Calculated properties

[HSE06] CsRbVF₂Br₄ in No. 119: highest spin magnetic moment among all atomic sites = 1.005 μB
[HSE06] Cu2Nb2O7 in C2/m: highest spin magnetic moment among all atomic sites = 0.770 μB